DFT results

| Formula | Symmetry | Theory | Remark | Maximum site-projected spin moment [μB] |
|---|---|---|---|---|
| BiSbCr2O6 | R3, rhombohedral | DFT-PBE | - | 2.472 |
| Ta3Fe8Al | P3m1, trigonal | DFT-PBE | - | 1.640 |
| La3FeAl2O9 | P4/mmm, tetragonal | vdW-DF | doubtful | 2.091 |
| Y3Fe4Al7 | Immm, orthorhombic | DFT-PBE | - | 0.000 |